reaction Ti(N(CH3)2)2(NH3)Cl* → Ti(N(CH3)2)2(NH3)* + Cl* on N/Ti-terminated TiN(100)
functional: rev-vdW-DF2
Ti-Cl distance in the transition state (breaking bond): 3.89 Å
magnitude of the transition state's imaginary frequency (rigid slab): 44 cm-1
net Bader charge on the adsorbate in the transition state: -0.31 e
zero-point correction to the forward barrier: -0.03 eV

Ti(N(CH₃)₂)2Cl₂ + Al(C₂H₅)₂ → Ti(N(CH₃)₂)2Cl + Al(C₂H₅)₂Cl (all species adsorbed on γ-TiAl(110), Al termination)
functional: rev-vdW-DF2
remark: a reactant or product has no intact minimum
Ti-Cl distance in the transition state (breaking bond): 3.45 Å
Cl-Al distance in the transition state (forming bond): 3.89 Å
magnitude of the transition state's imaginary frequency (rigid slab): 78 cm-1
net Bader charge on the adsorbate in the transition state: -2.47 e

the reaction TiCl* + H* → Ti* + HCl* on Al-terminated Al3Ti(110)
functional: rev-vdW-DF2
Ti-Cl distance in the transition state (breaking bond): 4.08 Å
Cl-H distance in the transition state (forming bond): 1.33 Å
magnitude of the transition state's imaginary frequency (rigid slab): 22 cm-1
net Bader charge on the adsorbate in the transition state: 0.41 e
zero-point correction to the forward barrier: -0.02 eV